Calculations on gaseous GaMe2Et (name: ethyldimethylgallium) with binary-encounter-Bethe (BEB) theory on G0W0 levels//ωB97X-D3(BJ) (remark: not checked against measurements) yield an ionization rate constant Kiz for Maxwellian electrons at Te = 2 eV of 4e-16 m³/s, an ionization rate constant Kiz for Maxwellian electrons at Te = 3 eV of 3.3e-15 m³/s, an ionization rate constant Kiz for Maxwellian electrons at Te = 5 eV of 2.2e-14 m³/s and an ionization rate constant Kiz for Maxwellian electrons at Te = 10 eV of 1.1e-13 m³/s.
With binary-encounter-Bethe (BEB) theory on G0W0 levels//ωB97X-D3(BJ), we obtain for gaseous ZnCl(NEt2) (name: chloro(diethylamido)zinc) (remark: not checked against measurements) an ionization rate constant Kiz for Maxwellian electrons at Te = 2 eV of 5.5e-16 m³/s, an ionization rate constant Kiz for Maxwellian electrons at Te = 3 eV of 4.1e-15 m³/s, an ionization rate constant Kiz for Maxwellian electrons at Te = 5 eV of 2.6e-14 m³/s and an ionization rate constant Kiz for Maxwellian electrons at Te = 10 eV of 1.4e-13 m³/s.
With binary-encounter-Bethe (BEB) theory on G0W0 levels//ωB97X-D3(BJ), we obtain for gaseous InH2(SMe) (name: dihydrido(methanethiolato)indium) (remark: not checked against measurements) an ionization rate constant Kiz for Maxwellian electrons at Te = 2 eV of 5.5e-16 m³/s, an ionization rate constant Kiz for Maxwellian electrons at Te = 3 eV of 3.9e-15 m³/s, an ionization rate constant Kiz for Maxwellian electrons at Te = 5 eV of 2.2e-14 m³/s and an ionization rate constant Kiz for Maxwellian electrons at Te = 10 eV of 1e-13 m³/s.
With binary-encounter-Bethe (BEB) theory on G0W0 levels//ωB97X-D3(BJ), we obtain for gaseous BHMe (name: hydrido(methyl)boron) (remark: not checked against measurements) an ionization rate constant Kiz for Maxwellian electrons at Te = 2 eV of 2.7e-16 m³/s, an ionization rate constant Kiz for Maxwellian electrons at Te = 3 eV of 1.7e-15 m³/s, an ionization rate constant Kiz for Maxwellian electrons at Te = 5 eV of 9.2e-15 m³/s and an ionization rate constant Kiz for Maxwellian electrons at Te = 10 eV of 4.4e-14 m³/s.
Calculations on gaseous SF4 (name: sulfur tetrafluoride) with binary-encounter-Bethe (BEB) theory on G0W0 levels//ωB97X-D3(BJ) (remark: not checked against measurements) yield an ionization rate constant Kiz for Maxwellian electrons at Te = 2 eV of 2.1e-17 m³/s, an ionization rate constant Kiz for Maxwellian electrons at Te = 3 eV of 3.2e-16 m³/s, an ionization rate constant Kiz for Maxwellian electrons at Te = 5 eV of 3.6e-15 m³/s and an ionization rate constant Kiz for Maxwellian electrons at Te = 10 eV of 2.9e-14 m³/s.
Calculations on gaseous SiMe2Et (name: ethyldimethylsilicon) with binary-encounter-Bethe (BEB) theory on G0W0 levels//ωB97X-D3(BJ) (remark: not checked against measurements) yield an ionization rate constant Kiz for Maxwellian electrons at Te = 2 eV of 6.8e-16 m³/s, an ionization rate constant Kiz for Maxwellian electrons at Te = 3 eV of 4.4e-15 m³/s, an ionization rate constant Kiz for Maxwellian electrons at Te = 5 eV of 2.5e-14 m³/s and an ionization rate constant Kiz for Maxwellian electrons at Te = 10 eV of 1.2e-13 m³/s.
With binary-encounter-Bethe (BEB) theory on G0W0 levels//ωB97X-D3(BJ), we obtain for gaseous TiCp2 (name: bis(cyclopentadienyl)titanium) (remark: not checked against measurements) an ionization rate constant Kiz for Maxwellian electrons at Te = 2 eV of 2e-15 m³/s, an ionization rate constant Kiz for Maxwellian electrons at Te = 3 eV of 1.1e-14 m³/s, an ionization rate constant Kiz for Maxwellian electrons at Te = 5 eV of 5.3e-14 m³/s and an ionization rate constant Kiz for Maxwellian electrons at Te = 10 eV of 2.3e-13 m³/s.
Calculations on gaseous Ag(O2CH) (name: (formato)silver) with binary-encounter-Bethe (BEB) theory on Hartree-Fock orbitals with an ωB97M-V threshold (remark: not checked against measurements) yield an ionization rate constant Kiz for Maxwellian electrons at Te = 2 eV of 1.7e-16 m³/s, an ionization rate constant Kiz for Maxwellian electrons at Te = 3 eV of 1.4e-15 m³/s and an ionization rate constant Kiz for Maxwellian electrons at Te = 5 eV of 1e-14 m³/s.
With binary-encounter-Bethe (BEB) theory on G0W0 levels//ωB97X-D3(BJ), we obtain for gaseous SnMe3(dmae) (name: (2-dimethylaminoethoxo)trimethyltin) (remark: not checked against measurements) an ionization rate constant Kiz for Maxwellian electrons at Te = 2 eV of 7.9e-16 m³/s, an ionization rate constant Kiz for Maxwellian electrons at Te = 3 eV of 6.2e-15 m³/s, an ionization rate constant Kiz for Maxwellian electrons at Te = 5 eV of 4e-14 m³/s and an ionization rate constant Kiz for Maxwellian electrons at Te = 10 eV of 2.1e-13 m³/s.
With binary-encounter-Bethe (BEB) theory on G0W0 levels//ωB97X-D3(BJ), we obtain for gaseous RhCl2(NH2) (name: amidodichlororhodium) (remark: not checked against measurements; a ground state's spin is unsure) an ionization rate constant Kiz for Maxwellian electrons at Te = 2 eV of 5.1e-16 m³/s, an ionization rate constant Kiz for Maxwellian electrons at Te = 3 eV of 4e-15 m³/s, an ionization rate constant Kiz for Maxwellian electrons at Te = 5 eV of 2.4e-14 m³/s and an ionization rate constant Kiz for Maxwellian electrons at Te = 10 eV of 1.2e-13 m³/s.
Calculations on gaseous PtBr2(CO)2 (name: dibromodicarbonylplatinum) with binary-encounter-Bethe (BEB) theory on Hartree-Fock orbitals with an ωB97M-V threshold (remark: not checked against measurements) yield an ionization rate constant Kiz for Maxwellian electrons at Te = 2 eV of 5.2e-16 m³/s.